hexagonal Ca4Zn3F14 (No. 189) | DFT (r2SCAN) | average Bader volume of Ca 11.5 Å³ | average Bader volume of Zn 8.2 Å³ | average Bader volume of F 12.8 Å³